| crystal | case | functional | remark | CBM depth below vacuum [eV] |
|---|---|---|---|---|
| Sc2Se2Te | sheet, +1.5% biaxial strain in its plane | BLYP | doubtful | 4.60 |
| Sb2PCl2I | 2D slab | DFT (PBEsol) | - | 4.10 |
| Sn6MgZnO8 | 2D slab | DFT (r2SCAN) | doubtful | 2.05 |
| WS2 | sheet, -0.8% biaxial strain in its plane | HSE06@PBE | - | 3.44 |
| CdI2 | sheet, +2% biaxial strain in its plane | DFT-LDA | - | 4.08 |
| GaS | 2D slab, +3% biaxial strain in its plane | LAK | - | 3.91 |
| NiClI | 2D slab, +0.5% biaxial strain in its plane | LDA+U | doubtful | 5.53 |
| ScSnSbS4 | sheet | DFT (PBEsol) | doubtful | 4.31 |
| GeSb2SeTe3 | 2D slab, +3.6% uniaxial strain in its plane, at right angles to a shortest lattice vector, other dimensions held | DFT (PBE) | doubtful | 5.52 |
| Sc2SeTe2 | 2D slab, +1% uniaxial strain in its plane, at right angles to a shortest lattice vector | optB88-vdW | doubtful | 4.41 |
| SnSe2 | 2D slab | DFT (r2SCAN) | - | 5.24 |
| SnGeO4 | sheet | HSE06+D3(BJ) | - | 5.25 |